Simulation summary

With HSE06 hybrid DFT, we obtain for interstitial Ti in zinc-blende GaAs (F-43m) (charge +1, 3 unpaired electrons) a Ti–Ga interatomic distance (4 closest Ga neighbours) of 2.62 Å, a longitudinal force constant Φ$_{L}$(Ti–Ga) for the 4 Ga atoms nearest to Ti of 3.7 eV/Å², a Ti–As interatomic distance (6 closest As neighbours) of 2.85 Å and a longitudinal force constant Φ$_{L}$(Ti–As) for the 6 As atoms nearest to Ti of 2.3 eV/Å².